Calculated properties

## CoPt₄, thin film exposing the (101̄1) face, slab thickness ca. 7 Å, Miller indices {733} referred to the underlying cubic lattice
vdW-DF-cx results
work function: 5.48 eV

## Na₃TeF [Pm3̄m, No. 221]
DFT-PBEsol results
volume: 20.4 Å³/atom

## TiWCo₄Ru₂Al₄ [Pmm2, No. 25]
DFT-r2SCAN results
computed band gap: 0.00 eV

## Hf₂MnB₂ [P4/mbm, No. 127], (101) surface plane, d_slab = 7.3 Å
DFT-r2SCAN results
density of states within about 0.2 eV of the Fermi level: 0.407 states/eV per atom
spin polarisation near the Fermi level: 9.66 %
largest spin moment on one atom: 3.811 μB

## PtCdAg3 [Cm]
WC results
remark: doubtful: it includes the strain energy of another functional's geometry
formation energy: -0.09 eV/atom

## TaNbPt₄Al₁₀ [Cmmm, No. 65]
r2SCAN+rVV10+SOC results
density of states within about 0.4 eV of the Fermi level: 0.374 states/eV per atom

## Ca3N2 [P-3m1], (10-11) surface, 8.9 Å film
DFT (LDA) results
remark: doubtful: it includes the strain energy of another functional's geometry
surface energy: 0.85 J/m2

## Ga [Cmcm, No. 63], (110) surface plane, d_slab = 10.5 Å
DFT-PBEsol results
mean distance to the nearest neighbour: 2.698 Å
distance between the film's outermost nuclei: 7.516 Å
shortest distance between two atoms: 2.698 Å

## RuNi₃Al₄ [P4/mmm, No. 123], Fe substituting for Ni (next to 8 Al and 6 Ni), 1/12 substitution
DFT-PBEsol results
substitution energy: 0.46 eV

## Nb₁₂BiSb₃ [Fm3̄, No. 202]
PET-MAD-S 1.6 (machine-learned potential) results
formation energy: -0.28 eV/atom

## Ti₄CoAl₃ [Cm, No. 8], (010) surface plane, d_slab = 7.5 Å
DFT-HSE06 results
work function: 3.62 eV

## Hg4S3Se [Pm]
Stillinger-Weber (force field) results
volume: 25.8 Å³/atom

## KLiTe [P4/nmm, No. 129]
DFT-HSE06 results
electron effective mass: 0.25 m_e

## PtTa₂Te₆ [C2/m, No. 12]
DFT-HSE06 results
remark: doubtful: it includes the strain energy of another functional's geometry
formation energy: -0.46 eV/atom

## Heusler MnCo₂Si [Fm3̄m, No. 225], Nb substituting for Si, 1/8 substitution
DFT (LDA) results
density of states within about 0.4 eV of the Fermi level: 0.567 states/eV per atom
spin polarisation near the Fermi level: 12.57 %
net spin moment of the cell: 40.8 μB
largest spin moment on one atom: 3.091 μB

## Ba₂RuRhGe₂ [P4̄m2, No. 115], neutral Rh antisite on the Ru site, simulation box of 24 atoms
DFT-PBEsol results
density of states within about 0.4 eV of the Fermi level: 0.598 states/eV per atom

## chalcopyrite CdSiAs₂, Sr substituting for Cd, 1/8 substitution
DFT-PBEsol results
substitution energy: -0.55 eV

## Cu₂AlBSe₄ [I4̄, No. 82]
PET-MAD-S 1.6 (machine-learned potential) results
lowest optical phonon at the zone centre (negative if imaginary): 68.49 cm⁻¹

## Sc₄OsCl₄ [C2/c, No. 15]
DFT-r2SCAN results
shortest distance between two atoms: 2.684 Å

## BaHg₂ [Imma, No. 74], Zn substituting for Hg, 1/16 substitution
HSEsol results
density of states within about 0.4 eV of the Fermi level: 0.596 states/eV per atom

## Ca₂ZnCu₁₁Ge₄ [I4/mmm, No. 139]
DFT-r2SCAN results
formation energy: -0.21 eV/atom

## LiRh₄GaO₈ [F4̄3m, No. 216], neutral Ga antisite on the Li site, 56-atom cell, μ_i = μ_i(pure element)
BLYP results
remark: doubtful: it includes the strain energy of another functional's geometry
formation energy: 3.29 eV

## MoIr₈ [I4/mmm, No. 139]
DFT-PBEsol results
formation energy: -0.15 eV/atom

## Pb₃Sn₂S₃Te₂ [Cm, No. 8], neutral S-site vacancy (site 2 of 3), simulation box of 30 atoms
DFT-HSE06 results
computed gap between filled and empty levels: 0.000 eV